Within ωB97X-D3(BJ), gaseous GeMe(vinyl) (name: methyl(vinyl)germanium) is found to have an E$_{ZPE}$ of 2.112 eV. Within ωB97X-D3(BJ), gaseous Al(OMe)3⁺ (doublet, rearranged, cation of: trimethoxoaluminium) is found to have an E$_{ZPE}$ of 3.429 eV.